Ti₃GeC₂ (P6₃/mmc)
functional: r2SCANh
bulk modulus K: 193 GPa
lab value: bulk modulus 169 GPa (sound velocities)

BiTeI (P3m1)
functional: r2SCAN+D3
remark: the highest of several in any direction
LO(Γ) frequency: 155 1/cm

Hf₃Si₂ (P4/mbm)
functional: vdW-DF-cx
formation enthalpy: -0.84 eV per atom

Tl2CeP2S7 (P21/c), on the r2SCAN+rVV10 structure
functional: mBJ
computed band gap Eg: 1.20 eV